First-principles data

Compound & Space group & System & Method & Remark & Resonant phonon-scattering frequency [THz] \\
\hline
4H-carborundum & - & Cr_Si defect, 4H polytype, neutral defect on the hexagonal Si site with 2 unpaired electrons & HSE06 (partly with r²SCAN force constants) + T-matrix & not checked against measurements; leaves out scattering by the defect's spin or reorientation; from a small supercell, whose images affect the defect strongly & 6.6 \\
c-elemental silicon & - & Znᵢ defect, defect charge +1, spin magnetic moment 1 μ_B & r²SCAN + T-matrix & not checked against measurements; leaves out scattering by the defect's spin or reorientation & 2.6 \\
C & Fd-3m & Pd on C's site, charge +1, 1 unpaired electron & PBEsol (partly with r²SCAN force constants) + T-matrix & not checked against measurements; leaves out scattering by the defect's spin or reorientation; rough, as its spin state depends on the k-points & 3.8 \\
wurtzite aluminium nitride & P6₃mc & Sn_Al defect, charge state -1 & HSE06 (partly with r²SCAN force constants) + T-matrix & not checked against measurements; the defect's scattering is probably a little low; a weak resonance can come from the cell's size & 2.4 \\